When the (100) face of t-HfO2 (9.0 Å thick film) is calculated with revTPSS, the electron affinity χ is 1.72 eV. In experiments on HfO2 (phase not stated), the electron affinity is 2.7 eV.